Task: estimate the PBEsol result for ordered Sn0.25Ge0.25Si0.5O2 in Pm.
Answer: mean atomic volume 9.3 Å³ per atom

Task: estimate the PBE result for Co1 Rh1 in P-6m2 (ε_biax = +2.4% in the (10-10) plane, all other strains zero).
Answer: density of states within about 0.2 eV of the Fermi energy 1.039 states/eV per atom, mean Fermi speed 3.728 10⁵ m/s, spin polarization near the Fermi level -31.31 % and largest on-site spin moment 2.028 μ_B

Task: estimate the HSE06 result for HfGeSi4O12 in C2 (at 9 GPa).
Answer: theoretical lowest direct bandgap 6.377 eV

Task: estimate the RPBE result for Pt3 Si5 Ti2 Zr2 in C2 (at the lattice parameters of Zr2Ti2Ge3Si5).
Answer: density of states within about 0.4 eV of the Fermi energy 0.679 states/eV per atom

Experiment gives ZnS (cubic, F-43m) a band gap of 3.8 eV (single crystal).
Q: What does LDA give for 10H-ZnS?
A: The theoretical lowest direct bandgap is 1.732 eV.

Q: What does PBEsol give for Ag1 Au1 O1 in P4/mmm?
A: The mean atomic volume is 15.7 Å³ per atom.

Task: estimate the PBEsol+D3(BJ) result for ordered AlSe0.75S0.25 in P3m1 (ε_biax = +1.6% in the (0001) plane, all other strains zero).
Answer: theoretical E_g 0.98 eV

Q: What does revTPSS give for In2 N4 Sc1 Y1 in P2/m (under uniaxial strain of -0.5% in the [100] direction)?
A: The theoretical E_g is 1.84 eV.

Q: What does r2SCAN+rVV10 give for TiSi2C3 in Imm2?
A: The density of states within about 0.2 eV of the Fermi energy is 0.395 states/eV per atom.

Q: What does PET-OMat-S (machine-learned potential) give for Mo1 N2 Zr1 in P4/mmm (at the lattice parameters of HfZrN2)?
A: The elastic stiffness c44 is 55.68 GPa, the ν_VRH is 0.306, the polycrystalline longitudinal sound velocity is 6.294 km s⁻¹, the polycrystalline transverse sound velocity is 3.328 km s⁻¹ and the θ_D^el is 485.2 K.

Q: What does PBE give for YScAlN3 in P3m1?
A: The m_e* is 0.29 m₀.

Task: estimate the SCAN result for ordered W0.8Mo0.2N in P-6m2 (under uniaxial strain of +1% in the [0001] direction).
Answer: density of states within about 0.2 eV of the Fermi energy 0.508 states/eV per atom

Q: What does r2SCAN give for In1 La4 Pb4 Sn1 in P4/m?
A: The density of states within about 0.2 eV of the Fermi energy is 0.517 states/eV per atom.

Task: estimate the PBE result for Sn2SiGe7C10 in C2 (+1.5% shear strain between [100] and [001]).
Answer: mean NN distance 1.999 Å, smallest first-neighbour distance of germanium 1.995 Å and longest Ge–X distance (X = first-shell neighbor) 2.033 Å

Task: estimate the PBE+D3(BJ) result for Bi2 Se1 Te2 in R3m ([1-100] axis strained by +1.6%, remaining dimensions unchanged).
Answer: m_e* 0.11 m₀

Task: estimate the PBE+D3(BJ) result for ordered In0.25Ga0.75Se in P3m1 (under uniaxial strain of -2.4% in the [11-20] direction).
Answer: lattice parameter along the a axis 3.827 Å, length of lattice vector c 16.16 Å, D_calc 5.265 g/cm^3, mean NN distance 2.503 Å, smallest first-neighbour distance of gallium 2.445 Å and longest Ga–X distance (X = first-shell neighbor) 2.617 Å